DFT results

* S_O near the a-HfO2/monolayer WS2 interface, 3.0 Å into the amorphous HfO2 from interface 1, at a site bonded to 3 Hf: HSE06+D3(BJ) (remark: one site in one model; includes a wider rearrangement of the stack; not converged with the cell's size; this method missed its lab check) (+4/0) charge transition level above the VBM of monolayer WS2 0.96 eV, (+4/0) transition level below the conduction band minimum of monolayer WS2 1.11 eV, (+4/0) charge transition level above the VBM of amorphous HfO2 2.24 eV, thermodynamic transition level (+4/0), energy below the conduction band minimum of amorphous HfO2 3.32 eV